1. orthorhombic MnFe3Co2 in #65, (100) surface, 7.9 Å thick film: r2SCAN+rVV10 density of states within about 0.2 eV of the Fermi energy 0.639 states/eV per atom, spin polarization ratio near the Fermi energy -58.48 %, highest spin moment of any atom 3.856 Bohr magnetons
2. orthorhombic ScFe2CP in #63: PBEsol+DMFT long-time d-shell moment in the paramagnet (maximum over sites) 0.191 Bohr magnetons, max. d-shell μ_inst 1.690 Bohr magnetons, effective mass enhancement 1.291